Computed values

According to r²SCAN+rVV10//rev-vdW-DF2, WO2Cl2 [No. 26] (remark: not checked against measurements; has imaginary modes) has a harmonic-approximation Gibbs energy of formation, T = 200 °C, references solid W, p(O2) = 1 bar and p(Cl2) = 1 bar of -1.464 eV per atom, a harmonic-approximation Gibbs energy of formation, T = 300 °C, references solid W, p(O2) = 1 bar and p(Cl2) = 1 bar of -1.398 eV per atom and a harmonic-approximation Gibbs energy of formation, T = 400 °C, references solid W, p(O2) = 1 bar and p(Cl2) = 1 bar of -1.334 eV per atom. At the r²SCAN+rVV10//rev-vdW-DF2 level, Hf5Si4 [No. 92] (remark: not checked against measurements) shows a Gf at 200 °C (harmonic phonon calculation) of -0.852 eV per atom, a Gf at 300 °C (harmonic phonon calculation) of -0.849 eV per atom and a Gf at 400 °C (harmonic phonon calculation) of -0.846 eV per atom. According to r²SCAN+rVV10//rev-vdW-DF2, Ta2P [No. 58] (remark: not checked against measurements) has a harmonic Gibbs free energy of formation at 200 °C from solid Ta and black phosphorus of -0.804 eV per atom, a harmonic Gibbs free energy of formation at 300 °C from solid Ta and black phosphorus of -0.798 eV per atom and a harmonic Gibbs free energy of formation at 400 °C from solid Ta and black phosphorus of -0.792 eV per atom. According to rev-vdW-DF2, CoP3 skutterudite (remark: not checked against measurements) has a harmonic Gibbs free energy of formation at 200 °C from solid Co and black phosphorus of -0.501 eV per atom, a harmonic Gibbs free energy of formation at 300 °C from solid Co and black phosphorus of -0.494 eV per atom and a harmonic Gibbs free energy of formation at 400 °C from solid Co and black phosphorus of -0.486 eV per atom. At the r²SCAN+rVV10//rev-vdW-DF2 level, NbCl4 [No. 12] (remark: not checked against measurements) shows a formation free energy at 200 °C including harmonic vibrational contributions, with solid Nb and Cl2 gas at 1 bar as reference states of -1.288 eV per atom, a formation free energy at 300 °C including harmonic vibrational contributions, with solid Nb and Cl2 gas at 1 bar as reference states of -1.224 eV per atom and a formation free energy at 400 °C including harmonic vibrational contributions, with solid Nb and Cl2 gas at 1 bar as reference states of -1.161 eV per atom. According to RPBE//rev-vdW-DF2, TiF4 [Pnma] (remark: not checked against measurements; has imaginary modes) has a formation free energy at 200 °C including harmonic vibrational contributions, with solid Ti and F2 gas at 1 bar as reference states of -2.950 eV per atom, a formation free energy at 300 °C including harmonic vibrational contributions, with solid Ti and F2 gas at 1 bar as reference states of -2.889 eV per atom and a formation free energy at 400 °C including harmonic vibrational contributions, with solid Ti and F2 gas at 1 bar as reference states of -2.829 eV per atom. According to r²SCAN+rVV10//rev-vdW-DF2, Pd7P3 [No. 148] (remark: not checked against measurements; counts from a falsely ferromagnetic state of an element) has a harmonic Gibbs free energy of formation at 200 °C from solid Pd and black phosphorus of -0.525 eV per atom, a harmonic Gibbs free energy of formation at 300 °C from solid Pd and black phosphorus of -0.528 eV per atom and a harmonic Gibbs free energy of formation at 400 °C from solid Pd and black phosphorus of -0.532 eV per atom. According to RPBE//rev-vdW-DF2, Ti3P-type Nb3Si [P42/n] (remark: not checked against measurements) has a Gf at 200 °C (harmonic phonon calculation) of -0.421 eV per atom, a Gf at 300 °C (harmonic phonon calculation) of -0.416 eV per atom and a Gf at 400 °C (harmonic phonon calculation) of -0.411 eV per atom. At the optB88-vdW//rev-vdW-DF2 level, α-AlF3 (remark: not checked against measurements) shows a formation free energy at 200 °C including harmonic vibrational contributions, with solid Al and F2 gas at 1 bar as reference states of -3.445 eV per atom, a formation free energy at 300 °C including harmonic vibrational contributions, with solid Al and F2 gas at 1 bar as reference states of -3.379 eV per atom and a formation free energy at 400 °C including harmonic vibrational contributions, with solid Al and F2 gas at 1 bar as reference states of -3.313 eV per atom. At the RPBE//rev-vdW-DF2 level, anti-ReO3 Cu3N (remark: not checked against measurements) shows a formation free energy at 200 °C including harmonic vibrational contributions, with solid Cu and N2 gas at 1 bar as reference states of 0.429 eV per atom, a formation free energy at 300 °C including harmonic vibrational contributions, with solid Cu and N2 gas at 1 bar as reference states of 0.447 eV per atom and a formation free energy at 400 °C including harmonic vibrational contributions, with solid Cu and N2 gas at 1 bar as reference states of 0.464 eV per atom. At the r²SCAN+rVV10//rev-vdW-DF2 level, rocksalt ScN [No. 225] (remark: not checked against measurements; counts from a magnetic state of an element, which rev-vdW-DF2 finds nonmagnetic) shows a formation free energy at 200 °C including harmonic vibrational contributions, with solid Sc and N2 gas at 1 bar as reference states of -2.022 eV per atom, a formation free energy at 300 °C including harmonic vibrational contributions, with solid Sc and N2 gas at 1 bar as reference states of -1.972 eV per atom and a formation free energy at 400 °C including harmonic vibrational contributions, with solid Sc and N2 gas at 1 bar as reference states of -1.923 eV per atom. At the optB88-vdW//rev-vdW-DF2 level, Ir3Si4 [No. 62] (remark: not checked against measurements) shows a Gf at 200 °C (harmonic phonon calculation) of -0.565 eV per atom, a Gf at 300 °C (harmonic phonon calculation) of -0.564 eV per atom and a Gf at 400 °C (harmonic phonon calculation) of -0.564 eV per atom.